{"compound": "loss of a C atom from CCHCHCCHO* to the Ir(111) surface, leaving CHCHCCHO* + C*", "method": "rev-vdW-DF2", "remark": "this method missed its lab check", "energy barrier for the surface reaction from the adsorbed initial state [eV]": 1.26}
{"compound": "reaction Mo((CH3)3CN)2(N(CH3)2)2* → Mo(CH3C(CH2)(CH3)N)((CH3)3CN)(N(CH3)2)2* + H* on Mo(110) precovered with 9.1 NH per nm²", "system": "1.75 nm² cell", "method": "RPBE//rev-vdW-DF2", "remark": "it may split as it lands; the layer rearranges into a higher form than its reference, and a lower one may exist; getting through the layer probably has a higher barrier; the reactant is unbound in this method, so this means little", "energy barrier for the surface reaction from the adsorbed initial state [eV]": 3.36}
{"compound": "O-transfer step from adsorbed CF3C(O)CO to the Rh(211) surface, CF3C(O)CO* → CC(CF3)O* + O*", "method": "rev-vdW-DF2", "remark": "this method missed its lab check", "energy barrier for the surface reaction from the adsorbed initial state [eV]": 0.70}
{"compound": "cleavage of adsorbed SiBrCl into adsorbed SiBr and one Cl adatom on the Si-terminated (021) face of TiSi2 in the C49 structure (lattice constants ordered a < c < b)", "method": "r2SCAN+rVV10//rev-vdW-DF2", "remark": "the same calculation in rev-vdW-DF2 missed its lab check", "energy barrier for the surface reaction from the adsorbed initial state [eV]": 0.59}
{"compound": "surface reaction Al(acac)Cl2(ads) → AlCl2(ads) + acac(ads) on RhAl(110) with Al/Rh termination", "system": "acac: acetylacetonate", "method": "RPBE//rev-vdW-DF2", "remark": "DFT didn't follow the whole path; the reactant is unbound in this method, so this means little", "energy barrier for the surface reaction from the adsorbed initial state [eV]": 0.80}
{"compound": "SiICH2CHCH2* dissociation into CH2CHCH2* and SiI* on the Ni/Si-terminated NiSi(111) surface", "method": "rev-vdW-DF2", "remark": "this method missed its lab check; the surface itself rearranges", "energy barrier for the surface reaction from the adsorbed initial state [eV]": 0.94}
{"compound": "reaction AlH2(iPr-amd)* → AlH2* + iPr-amd* on Al-terminated θ-CuAl2(001)", "system": "iPr-amd: N,N'-diisopropylacetamidinate", "method": "RPBE//rev-vdW-DF2", "remark": "the barrier may be too low, as DFT didn't follow the whole path; DFT didn't follow the whole path; the reactant is unbound in this method, so this means little", "energy barrier for the surface reaction from the adsorbed initial state [eV]": 0.53}
{"compound": "Ta(CH3)(ads) → Ta(CH2)(ads) + H(ads) on Al-terminated Al3Ta(110)", "method": "optB88-vdW//rev-vdW-DF2", "remark": "the same calculation in rev-vdW-DF2 missed its lab check; the barrier may be too low, as DFT didn't follow the whole path", "energy barrier for the surface reaction from the adsorbed initial state [eV]": 0.72}
{"compound": "CH2NCCH(ads) → CHCNCH(ads) + H(ads) on CoAl(110) with mixed Al/Co termination", "method": "rev-vdW-DF2", "remark": "this method missed its lab check", "energy barrier for the surface reaction from the adsorbed initial state [eV]": 0.36, "transition-state level on the energy profile, with the gas-phase reactant as zero [eV]": -3.05}
{"compound": "SiCl2I2(ads) → SiClI2(ads) + Cl(ads) on Si-terminated IrSi(011) (axes b < a < c)", "method": "r2SCAN+rVV10//rev-vdW-DF2", "remark": "the same calculation in rev-vdW-DF2 missed its lab check; only an estimate, as no saddle converged", "energy barrier for the surface reaction from the adsorbed initial state [eV]": 0.86, "transition-state level on the energy profile, with the gas-phase reactant as zero [eV]": -0.02}
{"compound": "dissociation of CH3I* into CH3* and I* on N-terminated ε-TaN(10-11)", "method": "r2SCAN+rVV10//rev-vdW-DF2", "remark": "the same calculation in rev-vdW-DF2 missed its lab check", "energy barrier for the surface reaction from the adsorbed initial state [eV]": 0.48, "transition-state level on the energy profile, with the gas-phase reactant as zero [eV]": -1.16}
{"compound": "the reaction CH3NH2* → CH2NH2* + H* on Si-terminated CoSi2(111)", "method": "r2SCAN+rVV10//rev-vdW-DF2", "remark": "the same calculation in rev-vdW-DF2 missed its lab check", "energy barrier for the surface reaction from the adsorbed initial state [eV]": 1.36, "transition-state level on the energy profile, with the gas-phase reactant as zero [eV]": -0.02}
{"compound": "Cl-transfer step from adsorbed SiHCl2 to the Ru(0001) surface, SiHCl2* → SiHCl* + Cl*", "method": "r2SCAN+rVV10//rev-vdW-DF2", "remark": "the same calculation in rev-vdW-DF2 missed its lab check; the barrier may be far too high, as the path may not begin at the reactant's lowest pose", "energy barrier for the surface reaction from the adsorbed initial state [eV]": 0.61}
{"compound": "N(CH3)2* dissociation to CH3NCH2* + H* on Ni-terminated δ-Ni2Si(100) (cell axes ordered b < a < c)", "method": "r2SCAN+rVV10//rev-vdW-DF2", "remark": "the same calculation in rev-vdW-DF2 missed its lab check", "energy barrier for the surface reaction from the adsorbed initial state [eV]": 0.86}
{"compound": "MoOCl4_ads → MoCl4_ads + O_ads on silicon-terminated tetragonal MoSi2(112)", "method": "rev-vdW-DF2", "remark": "this method missed its lab check; the surface itself rearranges; an earlier saddle may be higher; it probably has a faster way to split; only an estimate, as no saddle converged; further bonds break past the saddle", "energy barrier for the surface reaction from the adsorbed initial state [eV]": 0.25, "transition-state level on the energy profile, with the gas-phase reactant as zero [eV]": -2.67}
{"compound": "HN(CH3)2* -> N(CH3)2* + H* on γ-TiAl(110) with Al termination", "method": "optB88-vdW//rev-vdW-DF2", "remark": "the same calculation in rev-vdW-DF2 missed its lab check", "energy barrier for the surface reaction from the adsorbed initial state [eV]": 1.08, "transition-state level on the energy profile, with the gas-phase reactant as zero [eV]": -0.11}